Computed values

We ran PET-OMat-S (machine-learned potential) on NbNi4Al (space group F-43m, no. 216) and found that its V/N is 12.5 Å^3/atom.